Computed values

## Hf2Pt3Ag (space group P4mm, tetragonal)
DFT (r2SCAN) results
mean interband ε″ (800–2500 nm): 14

## La3Ga2Ge4 (space group C2/m)
DFT (r2SCAN) results
mean interband ε″ (800–2500 nm): 27

## La2YCBi (space group P4/mmm, tetragonal)
r2SCAN+rVV10 results
mean interband ε″ (800–2500 nm): 19

## HoTiSi (space group P4/nmm)
DFT (r2SCAN) results
mean interband ε″ (800–2500 nm): 20

## Rh2HfSn (space group I4/mmm, tetragonal)
DFT (r2SCAN) results
mean interband ε″ (800–2500 nm): 17

## MgTaPd4 (space group C2/m)
DFT (r2SCAN) results
mean interband ε″ (800–2500 nm): 40

## Nb5Ru6Al (space group Immm, orthorhombic)
DFT (r2SCAN) results
mean interband ε″ (800–2500 nm): 38

## Zr2AuGa3 (space group Fmmm, orthorhombic)
DFT (r2SCAN) results
mean interband ε″ (800–2500 nm): 33

## Ba2Pd6SnGe (space group C2/m, monoclinic)
DFT (r2SCAN) results
mean interband ε″ (800–2500 nm): 20

## Sr2MgPt4Zn3 (space group P-4m2, tetragonal)
DFT (r2SCAN) results
mean interband ε″ (800–2500 nm): 38

## BaMg2CoH8 (space group P-3m1)
DFT (r2SCAN) results
mean interband ε″ (800–2500 nm): 5.8

## HfZrPd4Ga2 (space group P-6m2, hexagonal)
DFT (r2SCAN) results
mean interband ε″ (800–2500 nm): 20